First-principles data

binary-encounter-Bethe (BEB) theory on G0W0 levels//ωB97X-D3(BJ) run on gaseous AsH2(OH), name: hydroxyarsine (remark: not checked against measurements) finished: total electron impact ionisation cross-section at 12 eV = 0.272 Å², total electron impact ionisation cross-section at 15 eV = 1.11 Å², total electron impact ionisation cross-section at 20 eV = 2.62 Å², total electron impact ionisation cross-section at 30 eV = 4.75 Å², total electron impact ionisation cross-section at 50 eV = 6.37 Å², total electron impact ionisation cross-section at 70 eV = 6.67 Å²
transition-state theory with Eckart tunneling on PBE0-D3(BJ)//ωB97X-D3(BJ) run on gas-phase addition Mo((CH3)3CN)2Cl2 + BH3 → MoH(BH2NC(CH3)3)((CH3)3CN)Cl2 (remark: not checked against measurements; in ωB97M-V at 300 °C it's limited by collisions, so only an upper bound; overstated, as the saddle lies below the reactants; may be far slower at low pressure) finished: log10 k at 100 °C (high-pressure limit, k in cm³ molecule⁻¹ s⁻¹) = -9.2, log10 k at 200 °C (high-pressure limit, k in cm³ molecule⁻¹ s⁻¹) = -9.2, log10 k at 300 °C (high-pressure limit, k in cm³ molecule⁻¹ s⁻¹) = -9.1, log10 k at 400 °C (high-pressure limit, k in cm³ molecule⁻¹ s⁻¹) = -9.1
r2SCAN+rVV10//rev-vdW-DF2 run on SiBr2I2* dissociation to SiBrI2* + Br* over Si-terminated HfSi(210) (lattice constants b < c < a) (remark: the same calculation in rev-vdW-DF2 missed its lab check; an adsorbate has partly split; it probably has a faster way to split) finished: activation energy (E_a) relative to the adsorbed reactant state = 0.19 eV
r2SCAN run on amorphous multicomponent oxide with In, Ga and Zn cations in a mole ratio of 1:2:1, Ga atom (bonded to 4 O; 3.93 Å from the defect) at interstitial H (charge +1; as a hydroxyl; nearest metals Ga at 2.4 Å, Ga at 2.5 Å, In at 2.6 Å, Ga at 2.7 Å and In at 3.0 Å) (remark: not checked against measurements; a learned potential made the glass; without the cell's charged background, about 0.2 eV higher per unit of positive charge; with the core hole its sign may differ) finished: ΔE_B(Ga 1s, initial state) with respect to the pristine-film Ga average = -0.15 eV, initial-state Ga 1s core-level binding energy shift relative to the same atom in the defect-free structure = 0.06 eV